At the r²SCAN+rVV10 level, 2,2,6,6-tetramethyl-3,5-heptanedione (enol) adsorbed on clean copper (111) surface (cell footprint 1.48 nm²) shows a shortest adsorbate–surface O–Cu distance (O of the adsorbate, Cu of the surface) of 2.36 Å and a q_Bader of the adsorbed molecule of -0.08 e.